{"compound": "La11AgTa4O28", "space_group": "P2/m", "system": "(110) surface", "method": "DFT-r2SCAN", "γ_surf [J m⁻²]": 0.94}
{"compound": "Al2Ru2Ca2B", "space_group": "I4/mmm", "system": "(001) face", "method": "DFT-PBEsol", "γ_surf [J m⁻²]": 0.52}
{"compound": "TaWB2", "space_group": "P21/m", "system": "(001) surface", "method": "DFT-r2SCAN", "γ_surf [J m⁻²]": 3.35}
{"compound": "ZnTiN2", "space_group": "P3m1", "system": "(11-22) surface", "method": "DFT-r2SCAN", "γ_surf [J m⁻²]": 1.67}
{"compound": "PtBeMgO4", "space_group": "Pnma", "system": "(101) face", "method": "DFT-r2SCAN", "γ_surf [J m⁻²]": 1.45}
{"compound": "BeSr2As2", "space_group": "Pmmn", "system": "(012) face", "method": "r2SCAN+rVV10", "γ_surf [J m⁻²]": 0.76}
{"compound": "RhNiEr3Si4", "space_group": "P-6", "system": "(10-11) face, treated as non-magnetic", "method": "r2SCAN+rVV10", "γ_surf [J m⁻²]": 1.78}
{"compound": "GaCu6Ge", "space_group": "Pmm2", "system": "(021) face", "method": "DFT-r2SCAN", "γ_surf [J m⁻²]": 1.15}
{"compound": "Ba2CaH6", "space_group": "P-3m1", "system": "(10-12) surface", "method": "r2SCAN+rVV10", "γ_surf [J m⁻²]": 0.58}
{"compound": "Ag4FeIr3(SO4)8", "space_group": "C2/m", "system": "(100) surface", "method": "DFT-r2SCAN", "remark": "perhaps lowered by a distortion", "γ_surf [J m⁻²]": 0.64}
{"compound": "CdMg3Te4", "space_group": "P-4m2", "system": "(001) face", "method": "DFT-r2SCAN", "γ_surf [J m⁻²]": 0.37}
{"compound": "tetragonal CrB", "system": "(001) face", "method": "DFT-r2SCAN", "γ_surf [J m⁻²]": 2.98}
{"compound": "Y2Ce2O7", "space_group": "Fd-3m", "system": "(100) face", "method": "r2SCAN+rVV10", "γ_surf [J m⁻²]": 1.84}
{"compound": "Ru2Cr2La3SrO12", "space_group": "P1", "system": "(11-2) face", "method": "DFT-r2SCAN", "γ_surf [J m⁻²]": 1.46}
{"compound": "W2Nb3Si3C", "space_group": "C2/m", "system": "(130) face", "method": "r2SCAN+rVV10", "γ_surf [J m⁻²]": 2.63}
{"compound": "As4S6", "space_group": "Fd-3m", "system": "(733) face", "method": "r2SCAN+rVV10", "γ_surf [J m⁻²]": 0.09}
{"compound": "Ti2SrBaO6", "space_group": "Fm-3m", "system": "(110) face", "method": "DFT-r2SCAN", "γ_surf [J m⁻²]": 1.22}
{"compound": "In5Cu3Sb2S6", "space_group": "I-43m", "system": "(110) face", "method": "DFT-r2SCAN", "γ_surf [J m⁻²]": 0.39}
{"compound": "HfTh2Sc15Ca6O32", "space_group": "Pm", "system": "(10-1) face", "method": "DFT-r2SCAN", "γ_surf [J m⁻²]": 1.30}
{"compound": "MnGe16MoSi6O48", "space_group": "P1", "system": "(-111) surface", "method": "DFT-r2SCAN", "remark": "may be polar", "γ_surf [J m⁻²]": 1.17}
{"compound": "Ga2ZnCl4", "space_group": "P21/c", "system": "(30-1) face", "method": "r2SCAN+rVV10", "remark": "perhaps lowered by a distortion", "γ_surf [J m⁻²]": 0.16}
{"compound": "CsNO3", "space_group": "R3m", "system": "(11-20) face", "method": "DFT-r2SCAN", "γ_surf [J m⁻²]": 0.17}
{"compound": "YZrCu2", "space_group": "Amm2", "system": "(013) surface", "method": "DFT-PBEsol", "γ_surf [J m⁻²]": 1.40}
{"compound": "YPd4Cu6Au2", "space_group": "Cm", "system": "(110) surface", "method": "DFT-r2SCAN", "γ_surf [J m⁻²]": 1.49}
{"compound": "Mg3Ag2Li3Na4Te8", "space_group": "P1", "system": "(011) face", "method": "DFT-r2SCAN", "remark": "perhaps lowered by a distortion", "γ_surf [J m⁻²]": 0.30}
{"compound": "CdS2", "space_group": "P-421m", "system": "(102) surface", "method": "r2SCAN+rVV10", "γ_surf [J m⁻²]": 0.37}
{"compound": "Cu2Ni3Lu", "space_group": "R3m", "system": "(11-23) face, treated as non-magnetic", "method": "DFT-r2SCAN", "γ_surf [J m⁻²]": 2.02}
{"compound": "SnMgK2", "space_group": "Cmcm", "system": "(100) face", "method": "DFT-r2SCAN", "γ_surf [J m⁻²]": 0.29}
{"compound": "Y2C2Te", "space_group": "C2/m", "system": "(11-2) face", "method": "DFT-r2SCAN", "γ_surf [J m⁻²]": 0.57}
{"compound": "Nb2N3", "space_group": "P-4m2", "system": "(001) surface", "method": "DFT-PBEsol", "γ_surf [J m⁻²]": 1.50}
{"compound": "InCd2AgSe4", "space_group": "I-42m", "system": "(101) face", "method": "DFT-r2SCAN", "γ_surf [J m⁻²]": 0.39}
{"compound": "AgHF2", "space_group": "P-6m2", "system": "(11-21) face", "method": "DFT-r2SCAN", "γ_surf [J m⁻²]": 0.23}